DFT results

Mg2Cu2BeSi (#63) by r2SCAN → cell volume per atom 13.4 Å3/atom
Hg3Au2S4 (#50) by r2SCAN+rVV10 → cell volume per atom 23.9 Å3/atom
TiReOsSi (F-43m) by PBE → cell volume per atom 14.0 Å3/atom
NaFe2O2N (#4) by HSE06 → cell volume per atom 12.9 Å3/atom